First-principles data

HfSiCSn in P3m1, No. 156, in the GeSiCSn lattice; HSE06; minimum optical phonon frequency ω_min at the Γ point (imaginary modes negative): 95.70 cm^-1
K2InLiTeSe in I2_12_12_1, No. 24; PET-MAD-S 1.6 (machine-learned potential); minimum optical phonon frequency ω_min at the Γ point (imaginary modes negative): -112.5 cm^-1